Calculated properties

Formula, Case, Functional, Remark, Binding energy per interface between layers [meV/Å²]
multilayer WSe2 with 5 layers in AbA–BcB–CaC–AbA–BcB registry, "stacking written from the bottom layer up, anion sites capitalized", optB86b-vdW, not checked against measurements; sensitive to the choice of valence shells, 24.83